Computed values

## HI adsorbed on the W (110) facet
detailed balance with unit sticking on RPBE//rev-vdW-DF2 results
remark: the same calculation in rev-vdW-DF2 missed its lab check on binding energies
log10 of the desorption rate constant in s⁻¹ (200 °C): 12.8
log10 of the desorption rate constant in s⁻¹ (300 °C): 13.1
log10 of the desorption rate constant in s⁻¹ (400 °C): 13.4

## CH3CH2CH3 adsorbed on Al/Sc-terminated Al3Sc(111)
detailed balance with unit sticking on optB88-vdW//rev-vdW-DF2 results
remark: the same calculation in rev-vdW-DF2 missed its lab check on binding energies
log10 of the desorption rate constant in s⁻¹ (200 °C): 11.0
log10 of the desorption rate constant in s⁻¹ (300 °C): 11.6
log10 of the desorption rate constant in s⁻¹ (400 °C): 12.1

## Al(C2H5)2I adsorbate on Al3Ta(110), Al-terminated
detailed balance with unit sticking on optB88-vdW//rev-vdW-DF2 results
remark: the same calculation in rev-vdW-DF2 missed its lab check on binding energies; some starts fell apart, so it may be short-lived
log10 of the desorption rate constant in s⁻¹ (200 °C): 0.2
log10 of the desorption rate constant in s⁻¹ (300 °C): 3.4
log10 of the desorption rate constant in s⁻¹ (400 °C): 5.6

## CH4 adsorbed on the Ru (10-11) facet
detailed balance with unit sticking on rev-vdW-DF2 results
remark: this method missed its lab check on binding energies
log10 of the desorption rate constant in s⁻¹ (200 °C): 11.5
log10 of the desorption rate constant in s⁻¹ (300 °C): 11.6
log10 of the desorption rate constant in s⁻¹ (400 °C): 11.7